Calculated properties

PtCaP (110) (space group Pmc2$_1$), 11.5 Å film / r²SCAN+D3(BJ) / surface energy 1.67 J/m2
Ti4TaRu (space group C2/m), (010) surface, 8.9 Å film / optB88-vdW (remark: doubtful: it includes the strain energy of another functional's geometry) / surface energy 2.23 J/m2
CuNi$_2$Y (11$\bar{2}$0) (space group R$\bar{3}$m), 6.1 Å film / SOGGA (remark: doubtful: it includes the strain energy of another functional's geometry) / surface energy 1.88 J/m2
W$_2$Nb$_5$Ta (100) (space group I4/mmm), 6.9 Å film / HSE06 hybrid DFT (remark: doubtful: it includes the strain energy of another functional's geometry) / surface energy 2.71 J/m2
Mn$_2$MoB$_4$ (100) (space group Immm), 6.0 Å film / BEEF-vdW (remark: doubtful: it includes the strain energy of another functional's geometry) / surface energy 3.11 J/m2
BaPt2Zn2 (space group I4/mmm), (100) surface, 8.6 Å film / MACE-MPA-0 (machine-learned potential) / surface energy 0.80 J/m2
Ni$_3$Ti$_3$Ge$_2$Si (10$\bar{1}$0) (space group P$\bar{6}$2m), 10.7 Å film / r2SCAN meta-GGA / surface energy 2.34 J/m2
SrIr4Ga2Ge4 (space group I-42m), (001) surface, 13.4 Å film / r2SCAN meta-GGA / surface energy 1.75 J/m2
LaYPS (space group R3m), (11-20) surface, 4.0 Å film / DFT (PBEsol) / surface energy 1.20 J/m2
AlNiMoTa (110) (space group F$\bar{4}$3m), 10.8 Å film / r²SCAN+rVV10 / surface energy 2.60 J/m2
K$_2$HOBr (010) (space group P2$_1$/m), 6.3 Å film / HISS (remark: doubtful: it includes the strain energy of another functional's geometry) / surface energy 0.27 J/m2
Zn$_2$SrCs$_2$S$_4$ (010) (space group C2/m), 6.1 Å film / HSE06 hybrid DFT / surface energy 0.52 J/m2
AuPd$_3$ (100) (space group I4/mmm), 5.9 Å film / r²SCAN+SOC (remark: doubtful: it includes the strain energy of another functional's geometry) / surface energy 1.66 J/m2
Ga (space group Cmcm), (110) surface, 7.9 Å film / MACE-MPA-0 (machine-learned potential) / surface energy 0.40 J/m2 [expt.: Ga (Cmce): mean surface energy = 0.77 J/m² (293 K)]
Rb$_2$H$_2$Te (010) (space group C2/c), 8.9 Å film / DFT (PBEsol) / surface energy 0.20 J/m2
Pt$_2$HfScSr (100) (space group I$\bar{4}$m2), 9.1 Å film / MACE-MPA-0 (machine-learned potential) / surface energy 1.07 J/m2